First-principles data

| formula | space group | system | functional | result |
|---|---|---|---|---|
| In2BAs3 | P3m1 | neutral As vacancy (site 5 of 6), 48-atom cell | HSE06 | calculated gap between the highest occupied and lowest unoccupied levels 0.000 eV |
| ZrTiMn4(10-10) | No. 164 | 4.1 Å thick film | LDA+SOC | magnetization M 0.8 Bohr magnetons per atom |